First-principles data

Crystal; Symmetry; System; Functional; Remark; Result
beta-trisilicon tetranitride; -; selenium atom occupying a nitrogen lattice site, on the N site with 3 Si neighbours at a mean 1.73 Å, net spin 1 μB at charge 0 and 0 μB at charge -1; HISS + one-dimensional multiphonon theory with HSE06 coupling; "one charge is never the lowest (negative U); such values missed their lab check badly, and real capture can be far faster"; direct multiphonon-emission cross section for conduction-band electron capture at 300 K, q = 0 1.3e-16 cm²
InGaZnO4; P2/m; N on O's site, with its cations ordered, on the O site with 2 Ga + 2 Zn neighbours at a mean 2.03 Å, net spin 2 μB at charge +1 and 1 μB at charge 0, in a metastable form at charge +1; HSE06 + one-dimensional multiphonon theory; "one charge is never the lowest (negative U); from an extrapolated curve; near or past the s-wave limit, so it only shows fast capture; such values missed their lab check badly, and real capture can be far faster"; "σ_p (direct multiphonon, 300 K, q = 0) 2.2e-15 cm²; σ_p (direct multiphonon, 150 K, q = 0) 2e-15 cm²; σ_p (direct multiphonon, 450 K, q = 0) 2.4e-15 cm²; hole trapping coefficient at 300 K via direct multiphonon emission, trap charge state 0 prior to capture 1.8e-08 cm³/s; thermal activation energy of σ_p near 300 K, hole capture by the defect in charge state 0 0.01 eV"
baddeleyite-type hafnium dioxide; -; interstitial iridium, net spin 0 μB at charge +3 and 1 μB at charge +2; DD-r2SCAN + one-dimensional multiphonon theory with HSE06 coupling; "a lower electronic state was found; from an extrapolated curve; other routes probably dominate; such values missed their lab check badly, and real capture can be far faster"; direct multiphonon-emission cross section for conduction-band electron capture at 300 K, q = +3 3.3e-22 cm²
4H-carborundum; -; interstitial iron, net spin 0 μB at charge +2 and 1 μB at charge +1, in a metastable form at charge +1; HISS + one-dimensional multiphonon theory with HSE06 coupling; "a lower electronic state was found; such values missed their lab check badly, and real capture can be far faster"; σ_p (direct multiphonon, 300 K, q = +1) 1.7e-21 cm²
alpha-gallium(III) nitride; -; lithium atom occupying a gallium lattice site, net spin 2 μB at charge 0 and 1 μB at charge -1; HSE06 + one-dimensional multiphonon theory; "the carrier changes its orbital on the way; from an extrapolated curve; near or past the s-wave limit, so it only shows fast capture; such values missed their lab check badly, and real capture can be far faster"; "σ_p (direct multiphonon, 300 K, q = -1) 6.5e-13 cm²; σ_p (direct multiphonon, 150 K, q = -1) 1.3e-12 cm²; σ_p (direct multiphonon, 450 K, q = -1) 4.3e-13 cm²; hole trapping coefficient at 300 K via direct multiphonon emission, trap charge state -1 prior to capture 6.6e-06 cm³/s; thermal activation energy of σ_p near 300 K, hole capture by the defect in charge state -1 -0.03 eV"
c-elemental silicon; -; pair made of a monovacancy and a substitutional boron impurity, net spin 1 μB at charge 0 and 2 μB at charge -1; r2SCAN + one-dimensional multiphonon theory with HSE06 coupling; "the spin is unsure; the carrier changes its orbital on the way; from an extrapolated curve; other routes probably dominate; such values missed their lab check badly, and real capture can be far faster"; σ_p (direct multiphonon, 300 K, q = -1) 6.2e-18 cm²
α-quartz silicon dioxide; -; osmium atom occupying a silicon lattice site, net spin 0 μB at charge 0 and 1 μB at charge -1, in a metastable form at charge -1; r2SCAN + one-dimensional multiphonon theory with HSE06 coupling; "the spin is unsure; a lower electronic state was found; the carrier changes its orbital on the way; a real capture probably passes through an excited state; from an extrapolated curve; other routes probably dominate; such values missed their lab check badly, and real capture can be far faster"; σ_p (direct multiphonon, 300 K, q = -1) 3e-22 cm²